Calculated properties

Calculations on Ni3Ag4O8 (C2/m, No. 12) with r2SCAN+U yield a theoretical density of 7.02 g cm⁻³, a decomposition energy (negative if stable) of 151 meV per atom and a total DOS at the Fermi energy of 0.23 per eV per atom.

Calculations on α-HgS (P3121) with DFT (r2SCAN) yield a theoretical density of 7.62 g cm⁻³, a decomposition energy (negative if stable) of -140 meV per atom and a cohesion energy of 1.95 eV atom⁻¹. In experiments on it, the density is 8.12 g/cm³ (cinnabar, 293 K). In experiments on HgS (F-43m), the cohesive energy is 2.06 eV per atom (four-coordinate structure).

With r2SCAN+rVV10, we obtain for Y3S4 (I-43d, No. 220) a theoretical density of 4.60 g cm⁻³, a decomposition energy (negative if stable) of 84 meV per atom, a cohesion energy of 5.94 eV atom⁻¹ and a total DOS at the Fermi energy of 0.62 per eV per atom.

With DFT (r2SCAN), we obtain for Hf3BeB5 (P-62m) a theoretical density of 10.74 g cm⁻³, a decomposition energy (negative if stable) of -17 meV per atom, a cohesion energy of 6.94 eV atom⁻¹ and a total DOS at the Fermi energy of 0.18 per eV per atom.

Calculations on Ta5HfC5 (C2/m, No. 12) with DFT (r2SCAN) yield a theoretical density of 14.22 g cm⁻³, a decomposition energy (negative if stable) of 32 meV per atom, a cohesion energy of 8.42 eV atom⁻¹ and a total DOS at the Fermi energy of 0.28 per eV per atom.

Calculations on NiPbNa2O4 (C2/c, No. 15) with r2SCAN+U yield a theoretical density of 6.58 g cm⁻³ and a decomposition energy (negative if stable) of 16 meV per atom.

Calculations on Th(CN2)2 (Fddd) with DFT (r2SCAN) yield a theoretical density of 5.63 g cm⁻³, a decomposition energy (negative if stable) of -97 meV per atom and a cohesion energy of 6.59 eV atom⁻¹.

Calculations on Ra4Hg2SnBi (P4/mmm) with DFT-PBEsol yield a theoretical density of 8.70 g cm⁻³ and a total DOS at the Fermi energy of 0.58 per eV per atom.